Computed values

Compound	Symmetry	Theory	Hull distance [meV atom⁻¹]	Cohesive energy E_c [eV atom⁻¹]	Calculated density [g/cm³]	Energy of formation including the spin-orbit interaction [eV atom⁻¹]
AsCsHgO4	P21/m	DFT (r2SCAN)	15	3.51	5.85	-1.306